At the r2SCAN meta-GGA level, an O atom (bonded to 3 In; 3.83 Å from the defect) at interstitial H (charge -1; as H on metal; nearest metals Ga at 1.8 Å, In at 2.0 Å, Zn at 2.3 Å, Ga at 2.9 Å and In at 3.2 Å) in amorphous InGaZnO4 (remark: not checked against measurements; a learned potential made the glass; usually not the lowest form at this charge; includes a lasting rearrangement of the glass; without the cell's charged background, about 0.2 eV higher per unit of positive charge; with the core hole its sign may differ) shows an initial-state contribution to the O 1s binding energy shift from the average over O atoms in the defect-free film of -0.52 eV and an O 1s binding energy shift without final-state effects, relative to the same atom in the absence of the defect of 0.01 eV.